Computed values

[r²SCAN] Li2TeBr4I2 (I4/m): direction-averaged hole mass mh (harmonic mean) = 0.119 m_0
[HSE06] ditantalum pentoxide (Pmmn, #59), P = 5 GPa: unit-cell edge length a = 3.808 Å, unit-cell parameter b = 12.93 Å, unit cell dimension c = 3.831 Å, calculated density = 7.778 g/cm3, mean distance to the closest neighbouring atom = 1.916 Å, minimum distance from Ta to its nearest neighbors = 1.886 Å; vs experiment: Ta2O5 (phase not stated) at ambient pressure: density = 8.2 g/cm³ (printed as specific gravity)